Simulation summary

compound  symmetry  case  theory  remark  result  experiment
LuCuTe2  P3m1  temperature: 300  Boltzmann equation in r2SCAN  -  lattice thermal conductivity (κ_xx + κ_yy + κ_zz)/3 at 300 K (r2SCAN, BTE) 3.17 W m⁻¹ K⁻¹; minimum principal component of κ_ph(300 K) from the BTE at the r²SCAN level 2.79 W m⁻¹ K⁻¹; ratio of κ_L in the most conductive direction to that in the least conductive at 300 K (Boltzmann transport, r²SCAN) 1.20; r2SCAN Boltzmann-equation mean phonon linewidth relative to frequency at 300 K 2.67 %; relative coherence contribution to the lattice thermal conductivity at 300 K (BTE, r2SCAN) 2.50 %  -
CdInGaGeN4  Pc  -  QSGW  -  minimum direct band gap (QSGW) 2.62 eV  -
Mn4B4H  Pmm2  -  r²SCAN  -  enthalpy of formation -0.30 eV atom⁻¹  -
HgSb2S4  C2/m  -  r2SCAN+D4  -  enthalpy of formation -0.29 eV atom⁻¹  -
Mg2CdGa2Sb2Se3(010) surface  Imm2  -  r²SCAN  -  surface energy σ 0.41 J m-2  -
InF3 (indium fluoride)  Cmcm  temperature: 300  r²SCAN  -  highest principal lattice thermal conductivity (LTC) at 300 K from an r2SCAN phonon BTE calculation 2.56 W m⁻¹ K⁻¹; average LTC at 300 K excluding isotope scattering, from r2SCAN Boltzmann transport calculations 2.12 W m⁻¹ K⁻¹; four-phonon scattering fraction for heat-carrying modes at 300 K from the Boltzmann transport equation with r2SCAN 22.5 %; phonon mean free path at which the normalized cumulative κ_L reaches 0.5 (BTE with r2SCAN, T = 300 K) 11.2 nm; lattice thermal conductivity along the a axis at 300 K from the Boltzmann transport equation with r2SCAN 2.07 W m⁻¹ K⁻¹; κ_lat,b (300 K, BTE, r2SCAN) 1.74 W m⁻¹ K⁻¹  -
ZnCrRhO4  P4_122  -  r2SCAN+U  -  mass per unit volume 6.33 g/cc; ΔE vs. competing phases -5 meV atom⁻¹  -
GdNbO3  Pca21  -  r²SCAN  -  total magnetic moment per atom 0.00 Bohr magnetons per atom  -
CsKPdC2  P4_12_12  -  GGA-PBEsol  -  calculated band gap 1.50 eV  -
CdZnSb2  Pca2_1  temperature: 600, bands: hse06, carriers: electrons, doping: 19  phonons at Γ and the response to a field (r2SCAN+rVV10)  -  zero-frequency dielectric constant ε(0) given to AMSET 30.5; effective polar optical phonon energy 9 meV  -
InAlTe2(111) surface  I-42d  -  r2SCAN+rVV10  perhaps lowered by a distortion  surface energy σ 0.38 J m-2  -
ScGa2RhO6  P-3m1  -  r²SCAN  -  average volume per atom 10.7 Å^3/atom  -
PdTe2 (palladium ditelluride)  Pa-3  -  isotropic Eliashberg theory in r2SCAN  -  isotropic Eliashberg T_c (r2SCAN) 4.8 K  PdTe2 (C6, P-3m1): superconducting temperature = 1.69 K
Cu2Bi4Te  R-3m  -  r2SCAN+rVV10  -  mass per unit volume 9.01 g/cc; ΔE vs. competing phases 85 meV atom⁻¹; cohesive energy 2.98 eV atom⁻¹; density of states at the Fermi level 0.236 per eV per atom  -
In18O19  Imm2  temperature: 900, bands: hse06, carriers: electrons, doping: 19  strained cells' levels (r2SCAN, without spin-orbit coupling)  -  conduction-band deformation potential 6.8 eV  -
Ta7Mo2Ga3(100) surface  P4_2/mmc  -  r²SCAN  -  surface energy σ 2.42 J m-2  -
PbSnGe2Te4  R3m  -  r2SCAN+rVV10  -  G-modulus 22 GPa; Young's modulus of elasticity 55 GPa  -
VMnCo2Sb2  P-4m2  -  r²SCAN  -  max. atomic moment 3.86 μB; magnetization 0.48 T; abs(P(E_F)) 100 %; energy change from FM to the most stable non-FM ordering 17 meV per magnetic atom  -
Li2AuSn  F-43m  -  r²SCAN  -  mass per unit volume 8.05 g/cc; ΔE vs. competing phases -56 meV atom⁻¹; cohesive energy 3.01 eV atom⁻¹; density of states at the Fermi level 0.24 per eV per atom  -
NaGeB6  Cmce  -  HSE  -  calculated E_g (direct) 3.37 eV  -
In4S5  R-3m  -  r2SCAN+rVV10  -  total magnetic moment per atom 0.00 Bohr magnetons per atom  -
Ta5GaSn2(112) surface  I4/mcm  -  r²SCAN  -  surface energy σ 1.98 J m-2  -
Ir2Pt4InSn  P4/mmm  -  r²SCAN  -  average volume per atom 15.9 Å^3/atom  -
Ba6Ga2N6H3F  P-1  -  SCAN  -  mass per unit volume 5.39 g/cc  -